Computed values

Formula; Symmetry; Functional; States at the Fermi level per eV per atom of its element (V 3d); States at the Fermi level per eV per atom of its element (Ni 3d); States at the Fermi level per eV per atom of its element (Al 3p)
tetragonal AlNi12V3; No. 123; r2SCAN; 1.92; 0.44; 0.26